Calculated properties

formula; space group; theory; result
Y₄PdS₃; Cmmm, orthorhombic; r2SCAN; "closest Y–Pd contact distance 2.79 Å; closest Y–S contact distance 2.79 Å"
Pd₁₃Ag₃; Amm2, orthorhombic; r2SCAN; "NN Pd–Pd separation 2.76 Å; closest Pd–Ag contact distance 2.77 Å"
BaBiInBr₆; P-31c, trigonal; r2SCAN+rVV10; "closest Bi–Br contact distance 2.87 Å; closest Ba–Br contact distance 3.22 Å; closest In–Br contact distance 3.23 Å"
Sr₂ZnNpO₆; C2/m, monoclinic; r2SCAN; "closest Np–O contact distance 2.05 Å; closest Zn–O contact distance 2.09 Å; closest Sr–O contact distance 2.51 Å"
AgSnSb; F-43m, cubic; r2SCAN+rVV10; "closest Ag–Sb contact distance 2.93 Å; closest Ag–Sn contact distance 2.93 Å"
SrAlGeF; P4/nmm, tetragonal; r2SCAN; "closest Sr–F contact distance 2.48 Å; closest Al–Ge contact distance 2.59 Å"
Pd3In; Pm-3m; r2SCAN; "closest Pd–In contact distance 2.83 Å; NN Pd–Pd separation 2.83 Å"
iron ditelluride; C2/m, monoclinic; r2SCAN; closest Fe–Te contact distance 2.62 Å
Co₄RhS₈; C2/m, monoclinic; r2SCAN; "closest Co–S contact distance 2.17 Å; closest Rh–S contact distance 2.38 Å"
Y₄GeSiS₂; I-4m2, tetragonal; r2SCAN; "closest Y–Ge contact distance 2.86 Å; closest Y–S contact distance 2.86 Å; closest Y–Si contact distance 2.86 Å"
BiMnSn₂Se₅; Cmc2₁, orthorhombic; r2SCAN+rVV10; "closest Mn–Se contact distance 2.44 Å; closest Sn–Se contact distance 2.70 Å; closest Bi–Se contact distance 2.78 Å"
InSb₄F₁₃; I-4, tetragonal; r2SCAN; "closest Sb–F contact distance 1.95 Å; closest In–F contact distance 2.74 Å"
Hf₆NiIr₅; Immm, orthorhombic; r2SCAN; "closest Hf–Ir contact distance 2.75 Å; closest Hf–Ni contact distance 2.77 Å"
BaScV₂O₈; P-3m1, trigonal; r2SCAN; "closest V–O contact distance 1.66 Å; closest Sc–O contact distance 2.08 Å; closest Ba–O contact distance 2.83 Å"
Sc₅RuAu₄; P4/mmm, tetragonal; r2SCAN; "closest Sc–Ru contact distance 2.79 Å; closest Sc–Au contact distance 2.91 Å"
Ba₂LaB₁₈; P4/mmm, tetragonal; r2SCAN; "NN B–B separation 1.67 Å; closest La–B contact distance 3.08 Å; closest Ba–B contact distance 3.11 Å"
Sr2NF; R3m; r2SCAN; "closest Sr–N contact distance 2.55 Å; closest Sr–F contact distance 2.74 Å"
NaCu₂TaS₄; Ama2, orthorhombic; r2SCAN; "closest Ta–S contact distance 2.27 Å; closest Cu–S contact distance 2.31 Å; closest Na–S contact distance 2.82 Å"
La₂CrNpS₆; P2₁/c, monoclinic; r2SCAN; "closest Cr–S contact distance 2.44 Å; closest Np–S contact distance 2.73 Å; closest La–S contact distance 2.88 Å"
Y₃RuAl₃Ge₂; P-62m, hexagonal; r2SCAN; "closest Ru–Al contact distance 2.64 Å; closest Al–Ge contact distance 2.78 Å; closest Y–Ru contact distance 2.91 Å"
LaAgAl3; I4mm; r2SCAN; "closest Ag–Al contact distance 2.55 Å; closest La–Al contact distance 3.26 Å"
CaTc₂F₁₁; I4/mcm, tetragonal; r2SCAN; "closest Tc–F contact distance 1.81 Å; closest Ca–F contact distance 2.39 Å"
CaHgSi; Cmcm; r2SCAN; "NN Si–Si separation 2.38 Å; closest Hg–Si contact distance 2.78 Å; closest Ca–Si contact distance 3.07 Å"
Sr12Fe8O27; P-1; r2SCAN+U; "closest Fe–O contact distance 1.86 Å; closest Sr–O contact distance 2.43 Å"
BiMn2Cl8; P-1; r2SCAN+U+rVV10; "closest Mn–Cl contact distance 2.34 Å; closest Bi–Cl contact distance 2.70 Å"
Pd₂ZrSn; P6₃/mmc, hexagonal; r2SCAN; "closest Pd–Sn contact distance 2.70 Å; closest Pd–Zr contact distance 2.90 Å"
CsMn₂GeI₈; C2/m, monoclinic; r2SCAN+U+rVV10; "closest Mn–I contact distance 2.65 Å; closest Ge–I contact distance 2.86 Å; closest Cs–I contact distance 3.81 Å"
Cs₂LiCaCl₅; Cmc2₁, orthorhombic; r2SCAN+rVV10; "closest Li–Cl contact distance 2.26 Å; closest Ca–Cl contact distance 2.65 Å; closest Cs–Cl contact distance 3.33 Å"
Zr4SbAs2P; P-6m2; r2SCAN; "closest Zr–As contact distance 2.67 Å; closest Zr–P contact distance 2.76 Å; closest Zr–Sb contact distance 2.95 Å"
K₄(Se₂)(SeH)₂; C2/m, monoclinic; r2SCAN+rVV10; "closest H–Se contact distance 1.47 Å; NN Se–Se separation 2.40 Å; closest K–Se contact distance 3.22 Å"
RbNaRhCl₆; P312, trigonal; r2SCAN+rVV10; "closest Rh–Cl contact distance 2.32 Å; closest Na–Cl contact distance 2.74 Å; closest Rb–Cl contact distance 3.22 Å"
NbV₄Fe₅; P4/mmm, tetragonal; r2SCAN; "closest V–Fe contact distance 2.49 Å; closest Nb–Fe contact distance 2.71 Å"